Compound & Symmetry & expt. & Method & Result \\
\hline
CaMgS2 & Cmcm & - & r2SCAN & zz component of the Ca electric-field-gradient tensor in its principal axis system -0.77 ×10²¹ V/m²; (V$_{xx}$ − V$_{yy}$)/V$_{zz}$ at the Ca site 0.91; magnitude of the Ca quadrupole coupling constant 0.757 MHz; frequency of the uppermost Ca NQR line 0.148 MHz; zz component of the Mg electric-field-gradient tensor in its principal axis system -1.54 ×10²¹ V/m²; (V$_{xx}$ − V$_{yy}$)/V$_{zz}$ at the Mg site 0.01 \\
C12H16I3KMnO15 & P1 & - & r2SCAN+U+rVV10 & Curie-Weiss temperature θ$_{CW}$ -0.054 K \\
gamma′-Cu$_{3}$Al & - & Cu3Al (phase not stated): formation enthalpy = -16.8 kcal/mol (298 K) & r2SCAN & enthalpy of formation -0.20 eV atom⁻¹ \\
TlSrZnBr$_{5}$ & C2/c & - & r2SCAN+rVV10 & zz component of the Tl electric-field-gradient tensor in its principal axis system 14.3 ×10²¹ V/m²; (V$_{xx}$ − V$_{yy}$)/V$_{zz}$ at the Tl site 0.49; zz component of the Sr electric-field-gradient tensor in its principal axis system -5.62 ×10²¹ V/m²; (V$_{xx}$ − V$_{yy}$)/V$_{zz}$ at the Sr site 0.15; magnitude of the Sr quadrupole coupling constant 41.4 MHz; frequency of the uppermost Sr NQR line 6.89 MHz \\
Na3Bi2NpS6 & C2/m & - & r2SCAN shifted to the HSE06 gap & calculated absorption onset relative to the band gap 0.43 eV; absorption threshold for vertical transitions at α = 10 μm⁻¹ 3.81 eV; coefficient of direct absorption for 589 nm light 0.00 per μm; ideal solar cell efficiency η (thickness L = 0.5 μm, direct absorption) 9.2 % \\
Nb$_{6}$MoIn & Pm$\bar{3}$ & - & r2SCAN & C11 302 GPa; C12 121 GPa; C44 54.2 GPa \\
PdCu$_{4}$Al$_{5}$ & P4/mmm & - & r2SCAN & ε″ (interband, 3 eV) 13; ε″ (interband, 5 eV) 5.6 \\
PbPd(IO$_{3}$)$_{4}$ & P1 & - & r2SCAN & convex hull distance ΔE$_{hull}$ 0.0 meV per atom; energy of cohesion 3.01 eV atom⁻¹; density 5.76 g/cm^3; DFT+SOC formation energy -0.419 eV atom⁻¹ \\